We ran r²SCAN on SiC3 (P31m) and found that its mass per unit volume is 3.320 g/cm^3, its mean nearest-neighbor separation is 1.654 angstrom, its unit-cell edge length a is 4.866 angstrom, its c is 4.693 angstrom, its mean bond length at the Si site for 4-fold coordination is 1.873 angstrom and its mean bond length at the C site for 4-fold coordination is 1.695 angstrom.

When Ru5Si (Cmmm) is calculated with GGA-PBEsol (remark: without LO-TO splitting), the highest-frequency Γ mode without LO–TO splitting is 273 cm-1.

We ran RPA@r²SCAN on Zr3C2N (P-3m1) and found that its formation energy per atom is -1.3 eV/atom.

When K4SnPbSe2Te2 (Pm) is calculated with GGA-PBEsol, the mean atomic volume is 39 Å^3/atom.

When Ti3Te2Se (R32) is calculated with HSE, the mean atomic volume is 19 Å^3/atom.

We ran GGA-PBEsol on PbZn3SSe3 (Pmm2) and found that its formation energy per atom is -0.5 eV/atom.

We ran GAM on In3AlAs2Sb2 (P3m1) and found that its lowest q = 0 optical phonon frequency ν_opt (minus sign if imaginary) is 32.57 cm-1.

When Al5P2As2Sb (R3m) is calculated with r²SCAN, the formation energy per atom is -0.6 eV/atom.